formula, space group, method, result, experimental value
Mn2Be4As2Te3, "I-4m2, No. 119", r2SCAN+rVV10, density 5.06 g/cm³; energy above competing phases 52 meV/atom; cohesive energy 3.65 eV/atom, -
Rb2Mn3S4, "Ibam, No. 72", GGA-PBE, density 3.22 g/cm³; cohesive energy 3.61 eV/atom, "density 3.37 g/cm³ (orthorhombic, Cs2Mn3S4 type, single crystal, pycnometry)"
KBaTaSe4, "P21/m, No. 11", GGA-PBE, density 4.56 g/cm³; energy above competing phases -71 meV/atom; cohesive energy 4.38 eV/atom, -
Be2(BO3)F, "R-3c, No. 167", r²SCAN, density 2.24 g/cm³; energy above competing phases -60 meV/atom; cohesive energy 6.32 eV/atom, -